DFT results

At the r²SCAN level, a freestanding NW (wire axis ∥ [10-10], D = 0.47 nm) of ruthenium [P6_3/mmc] (6 atoms/cell) (remark: not checked against measurements; magnetic here, unlike the bulk, perhaps spuriously) shows an excess energy over the bulk crystal (0 K) of 2.399 eV/atom and an excess energy per nominal surface area (0 K) of 3.33 J/m².
At the GGA-PBEsol level, the band of the Ge-H stretch of GeH bonded to Ge and two Si (2 modes per cell) on Si0.5Ge0.5(100)-(2×1), with one H on each dimer atom (1.2 nm² cell) (remark: one random arrangement of the alloy) shows a mean length of the stretching bonds of 1.548 Å.
At the rev-vdW-DF2 level, the surface reaction TiBr4_ads + H_ads → TiBr3_ads + HBr_ads on Si-terminated C54-TiSi2(111) (remark: this method puts whole depositions too far uphill) shows a reaction energy (each species adsorbed separately) of 0.95 eV.
According to LAK on r2SCAN geometries, an In atom (bonded to 5 O; 3.89 Å from the defect) at interstitial H (charge -1; as H on metal; nearest metals Zn at 1.7 Å, In at 1.8 Å, Zn at 2.9 Å, Ga at 3.2 Å and In at 3.4 Å) in a-InGaZnO4 (cooling rate 270 K/ps) (remark: such values missed their lab check, which had only other elements; a learned potential made the glass; usually not the lowest form at this charge; includes a lasting rearrangement of the glass) has a quadrupole coupling C_Q of ¹¹⁵In of 221 MHz.
At the HSE06 on r2SCAN+rVV10 geometries level, a 3-layer stack of H-MoTe2 in AbA CaC AcA stacking (anion positions in capital letters, lowest atomic plane first) (remark: not checked against measurements) shows a mean electrostatic potential at layer 2's atoms minus layer 1's (from the bottom) of 58.2 mV and a mean electrostatic potential at layer 3's atoms minus layer 2's (from the bottom) of -7.3 mV.
According to r2SCAN ΔSCF on r2SCAN+rVV10 geometries, a Ru atom (in C8H8O2Ru; bonded to 6 C, and to O of the surface) of the adsorbed product of the step Ru(chd)(CO)3 → Ru(chd)(CO)2* + CO (chd = 1,3-cyclohexadiene) on hydroxylated monoclinic HfO2(-111) surface (2.3 terminal OH/nm², 2.3 bridging OH/nm²) (at a coverage of 0.76/nm²) (remark: its lab check passed, but had no case like this; its calibration, in a metal, may not carry over; the product may have lower forms; less sure for a transition metal in a compound) has a core-level Ru 3d5/2 binding energy (from the vacuum level of the adsorbate-free surface, calibrated to one measured line) of 286.29 eV.
According to PBEsol (partly with r2SCAN force constants) + T-matrix and Boltzmann transport, a Mn dopant on a Si site in 4H-silicon carbide (4H structure, k site of the Si sublattice, defect charge +1, 2 unpaired spins, 1E20 defects/cm3, scattering by free electrons and holes omitted, mean over crystal directions) (remark: the same calculation in r2SCAN missed its lab check on dopants that give free carriers; leaves out scattering by the defect's spin or reorientation; from a small supercell, whose images affect the defect strongly) has a lattice thermal conductivity at 300 K (with only the defect's mass change) of 284 W/(m K).
According to PBEsol ΔSCF on r2SCAN+rVV10 geometries, an N atom (in H7NSi3; bonded to 3 Si, and to Si of the surface) of reacted trisilylamine (split into H7NSi3 (on Co and Si), H (on Co) and H (on Co and Si)) on clean CoSi2(111) surface with Si–Co–Si trilayer termination (at a coverage of 0.91/nm²) (remark: not checked against measurements; other products may be lower) has a core-level N 1s binding-energy shift (relative to N bonded to 3 Si in gaseous SiH3(NSi2H6), after adding the adsorbate-free surface's work function) of -0.66 eV.
According to r2SCAN+rVV10, SiH3Cl adsorbed on non-crystalline Al2O3 with 7.2 surface OH groups per square nanometer (slab cell with a surface area of 1.11 nm²) (remark: not checked against measurements; includes a surface proton's move; one patch of a glass that a learned potential made; the slab has a lower form) has a molecular adsorption energy (negative if bound) of -1.06 eV.
At the HSE06 ΔSCF on r2SCAN geometries level, the C–Al complex (C_O–Al_Si) in α-quartz silica (charge +1, atom: O with 1 C at 1.29 Å and 1 Si at 1.74 Å, 1.3 Å from the defect) (remark: such values missed their lab check) shows a core-level O 1s binding-energy shift (relative to the perfect crystal) of 2.88 eV.
According to harmonic transition-state theory on rev-vdW-DF2, dissociation of adsorbed N2H4 into 2 adsorbed NH2 on Mo(110) at a F precoverage of 7.1 nm⁻² (lateral cell area: 1.12 nm²) (remark: this method missed its lab check on clean surfaces' barriers; the layer rearranges into a higher form than its reference, and a lower one may exist) has a log10 of the forward rate constant in s⁻¹ (200 °C) of 9.3, a log10 of the forward rate constant in s⁻¹ (300 °C) of 10.1, a log10 of the forward rate constant in s⁻¹ (400 °C) of 10.7 and a log10 of the backward rate constant in s⁻¹ (300 °C, per site at unit coverages) of -8.5.
According to r2SCAN+rVV10, one H2O molecule in SiOₓ (amorphous, x = 1.75, cell formula Si40O70) (diffusion bottleneck of a single cell, in an Si8O7 ring, centered 2.43 Å from the closest atom of the guest-free glass, closest contact d(H–O) = 1.85 Å) (remark: not checked against measurements; the glass is a bond-switching model) has a barrier to permeation (highest point of the easiest path through the glass, relative to the free gas) of -0.05 eV, a barrier to diffusion (highest point of the easiest path through the glass, relative to the lowest site) of 0.58 eV and a zero-point correction to the barrier to permeation of 0.09 eV.
According to HSE06 ΔSCF on r2SCAN geometries, Bi on Zn's site in wurtzite ZnO [P63mc] (charge +1, atom: Zn with 4 O at 1.94 to 2.00 Å, 3.3 Å from the defect) (remark: such values missed their lab check, which had only other elements) has a core-level Zn 2p binding-energy shift (relative to the perfect crystal) of 0.50 eV.
According to r²SCAN, the P–N complex (P_Si–N_O) in hafnium silicate [I4_1/amd] (charge -2, Cs symmetry, atom: the defect's N, with 1 P, 2 Hf and 2 O as neighbours) has a single-atom (Einstein) wavenumber (stiffest axis, with all other atoms held) of 1013 cm-1, a single-atom (Einstein) wavenumber (middle axis, with all other atoms held) of 667 cm-1 and a single-atom (Einstein) wavenumber (softest axis, with all other atoms held) of 331 cm-1.
According to PBEsol + Landauer transport, Sc in the Σ = 5 (210) symmetric tilt boundary of fcc Ir, tilt axis [001] (substitutional solute on the Ir site, 3.03 atoms nm⁻²) (remark: the same calculation in r2SCAN missed its lab check on pure metals' clean boundaries; may not be converged) has a specific resistance added to the clean boundary's of 0.164 fΩ m², a specific resistance of 0.612 fΩ m², a mean electron reflection probability of 55.8 % and a Landauer conductance per area of 0.9120 ×10¹⁵ S/m².
At the harmonic transition-state theory on rev-vdW-DF2 level, SiH4* → SiH3* + H* on the Si-terminated NiSi2(111) surface (remark: this method missed its lab check on barriers) shows a log10 of the forward rate constant in s⁻¹ (200 °C) of 3.7, a log10 of the forward rate constant in s⁻¹ (300 °C) of 5.1, a log10 of the forward rate constant in s⁻¹ (400 °C) of 6.1, a log10 of the backward rate constant in s⁻¹ (300 °C, per site at unit coverages) of -0.1 and a log10 of the reaction probability per collision from the gas (300 °C) of -7.0.
According to PBEsol on HSE06 geometries, O on N's site next to P on Si's site in beta-Si3N4 [P63/m] (charge -1, spin 1/2, on the N site with 3 Si at a mean 1.73 Å, about C1 symmetry, nucleus: Si with 4 N at 1.73 to 1.76 Å, 2.99 Å from the atom with the most spin) (remark: this charge is never the stable one) has a net spin on the atom (in its Voronoi cell) of 0.009 electrons.
According to HSE, a Si atom (bonded to 4 Si at 2.35 to 2.36 Å; 8.6 Å into the Si from the interface) in a stack of SiO2 on Si(111) (model 2) (remark: one small model of the interface) has an intrinsic-atomic-orbital (IAO) charge of Si (ground state) of 0.00 e.
At the HSE06 on r2SCAN geometries level, an O atom (bonded to 4 Zn; 3.45 Å from the defect) at an O vacancy (charge 0; the missing O was bonded to 4 Zn; nearest metals Zn at 1.5 Å, Zn at 1.9 Å, Zn at 2.2 Å, Zn at 2.3 Å and Zn at 3.3 Å) in amorphous indium-zinc oxide (1:3 In:Zn) (remark: such values missed their lab check; a learned potential made the glass; includes a lasting rearrangement of the glass) shows a quadrupole coupling C_Q of ¹⁷O of 2.10 MHz.
At the r2SCAN on HSE06 geometries level, a vacancy of Zr in HfZrO4 [Pc] (polar orthorhombic phase, Hf and Zr in alternate (001) planes, charge -1, spin 1/2, about C1 symmetry, nucleus: O with 2 Hf at 2.15 to 2.22 Å and 2 Zr at 2.16 to 2.32 Å, 2.48 Å from the atom with the most spin) (remark: the state is in doubt) shows a quadrupole coupling eQVzz/h of ¹⁷O of -1.07 MHz and a net spin on the atom (in its Voronoi cell) of 0.026 electrons.
According to r2SCAN+rVV10, lanthanum-doped tetragonal ZrO2 (space group P42/nmc) with La on 12.5% of its cation sites and compensating vacancies on 3.12% of its O sites (lattice-matched to the polar phase's (111) plane under -2% biaxial strain, own minimum-energy orientation, cation disorder from a single Zr28La4O62 SQS) (remark: the tetragonal cell is distorted, and is tetragonal only on average) has a mean Born effective charge of La of 4.25 e, a mean Born effective charge of Zr of 5.39 e and a mean Born effective charge of O of -2.71 e.
According to r2SCAN+rVV10, monoclinic (P21/c) HfO2 with Sc on 6.25% of the cation sites and F on 3.12% of the anion sites (stress-free, one quasi-random Hf30Sc2O62F2 cell) has an effective coordination number of Sc of 6.8, a mean bond length of Sc of 2.141 Å, an effective coordination number of Hf of 6.7, a mean bond length of Hf of 2.125 Å, an effective coordination number of O of 3.5 and a mean bond length of O of 2.125 Å.
At the rev-vdW-DF2 level, the elementary step cyclo[CH2CH2CH2CH2CH2CH2]* → cyclo[CH2CH2CH2CH2CH2CH]* + H* on the W(110) surface shows a C-H distance in the transition state (breaking bond) of 1.59 Å, a magnitude of the transition state's imaginary frequency (rigid slab) of 975 cm-1, a net Bader charge on the adsorbate in the transition state of -0.38 e and a zero-point correction to the forward barrier of -0.16 eV.
According to r2SCAN-D4/SMD//B3LYP-D4 with 12 explicit outer waters, the aqueous equilibrium [NbO(OH)4(H2O)]⁻ + C4H6O6 ⇌ [NbO(C4H4O6)(OH)2]⁻ + 3 H2O (ligand, in any protonation state: L-tartrate) (remark: not checked against measurements, and ωB97M-V/SMD's mean absolute error on binding constants is 1.8 log units) has a log10 of the equilibrium constant at 25 °C of 8.3.